Calculated properties

Within r2SCAN, the neutral Ta vacancy in Ta-W-Cr compound TaWCr4 (#216) (24-atom cell) is found to have an average outward movement of the atoms coordinating the defect site of -0.053 Å and a maximum host-atom displacement of 0.075 Å.